Formula	Symmetry	System	Functional	Remark	Result
rhombohedral MgAlSbTe	R3m	temperature: 300	Boltzmann equation in PET-MAD, on a structure that the potential relaxed and DFT didn't	-	share of the lattice thermal conductivity that is tunnelling between modes at 300 K by the Boltzmann equation in a learned potential 0.48 %; share of the heat-carrying phonons' scattering that is by four-phonon collisions at 300 K by the Boltzmann equation in a learned potential 20.5 %; free path beyond which half of the heat is carried at 300 K by the Boltzmann equation in a learned potential 110.2 nm; lattice thermal conductivity along a at 300 K by the Boltzmann equation in a learned potential 20.75 W/(m K); lattice thermal conductivity along b at 300 K by the Boltzmann equation in a learned potential 20.75 W/(m K); lattice thermal conductivity along c at 300 K by the Boltzmann equation in a learned potential 14.38 W/(m K)
tetragonal CsCuO	I41/acd	-	r²SCAN+U	-	shear modulus 11 GPa; Young's modulus 28 GPa
orthorhombic Zn5Te4S	Imm2	-	derived from AMSET without the carriers' screening of phonons (r²SCAN's bands fitted to HSE06's, with spin-orbit coupling), and from the phonons' Boltzmann equation (r²SCAN+rVV10)	-	peak figure of merit with electrons at 600 K for the lattice scaled from 300 K 0.070
monoclinic Te2Se	C2	temperature: 300	Boltzmann equation in r²SCAN+rVV10	-	mean lattice thermal conductivity at 300 K by the Boltzmann equation in r2SCAN 1.81 W/(m K); lattice thermal conductivity in its worst direction at 300 K by the Boltzmann equation in r2SCAN 1.02 W/(m K); ratio of the best direction's lattice thermal conductivity to the worst's at 300 K by the Boltzmann equation in r2SCAN 2.83; mean width of the phonons, as a share of their frequency, at 300 K by the Boltzmann equation in r2SCAN 2.20 %; share of the lattice thermal conductivity that is tunnelling between modes at 300 K by the Boltzmann equation in r2SCAN 2.06 %
Nb11Bi2	I4/mmm	-	DFT (PBEsol)	-	formation energy 0.0 eV/atom
tetragonal SnGe2Si	I-42d	(100) surface plane	r2SCAN meta-GGA	-	ionization potential 5.0 eV
tetragonal LiPd4O5	P42/m	-	r2SCAN meta-GGA	-	largest atomic moment 0.21 μB; magnetisation 0.00 T; lead of parallel spins over the best other order -5.4 meV per magnetic atom
rhombohedral Hg4Sn3	R-3m	-	r2SCAN meta-GGA	-	spin polarisation of the current, negative for the minority spin 0.00 %; lowest plasma frequency of any direction 7.55 eV; highest plasma frequency of any direction 8.38 eV; resistivity times mean free path 9.7 10⁻¹⁶ Ω m²; resistivity times mean free path, along the best axis 9.0 10⁻¹⁶ Ω m²; resistivity times mean free path, along the worst axis 11.3 10⁻¹⁶ Ω m²
tetragonal LiCuO	I4/mmm	(110) surface plane	r2SCAN meta-GGA	-	ionization potential 3.9 eV
orthorhombic MgGa2GeN4	Pmn21	temperature: 300	r2SCAN meta-GGA	-	lattice thermal conductivity along c at 300 K by the Boltzmann equation in r2SCAN 98.43 W/(m K)
rhombohedral Cd2TeI2	R-3m	-	r²SCAN+D4	-	volume 33 Å³/atom
HgV2O6	C2/m	-	r²SCAN+D4	-	magnetic moment 0.0 μB/atom
orthorhombic TiRuO4	Cmmm	-	r2SCAN meta-GGA	-	largest atomic moment 1.05 μB; magnetisation 0.00 T; size of the spin polarisation at Fermi level 0.00 %; lead of parallel spins over the best other order -84.1 meV per magnetic atom
trigonal Cr2B5	P-3m1	(01-11) surface plane	r2SCAN meta-GGA	-	surface energy 2.7 J/m2
rhombohedral AlRhO3	R3m	-	HSE06 hybrid DFT	-	volume 10 Å³/atom
rhombohedral YGaSe3	R3m	-	r²SCAN+rVV10	-	formation energy -1.4 eV/atom
orthorhombic Si2C5	Pna21	-	r2SCAN meta-GGA	without LO-TO splitting	highest zone-center phonon 1838 cm-1
tetragonal Cd2AuGaTe4	I-42m	-	HSE06+D3	-	volume 31 Å³/atom
ZnCN2	R-3m	-	DD-r²SCANH with spin-orbit coupling	-	excess of the least direct gap over the band gap by DD-r2SCANH 1.32 eV
rhombohedral IrAlSi6	R-3	gap: HSE06, wavelength: 633, thickness: 500	r²SCAN with independent particles and HSE06's gap	-	spread of the onset of absorption between polarisations 0.08 eV; absorption coefficient at 633 nm 8.52 per μm; limiting solar efficiency of a film 500 nm thick 15.7 %; electronic permittivity by independent particles 20.41
rhombohedral Nb2Si2P5	R3m	-	r²SCAN+D4	the magnetic order is undecided	largest atomic moment 0.10 μB; magnetisation 0.03 T; size of the spin polarisation at Fermi level 62 %
tetragonal Pt4Zn3Al	I4/mmm	-	r2SCAN meta-GGA	-	root-mean-square Fermi velocity 11.71 10⁵ m/s; plasma frequency along a 5.87 eV; plasma frequency along b 5.87 eV; plasma frequency along c 8.30 eV
cubic CoMnCr4O8	F-43m	-	r²SCAN+U	-	volume 11 Å³/atom
MoB2Te4	P-6m2	(11-21) surface	r²SCAN+rVV10	-	surface energy 0.8 J/m2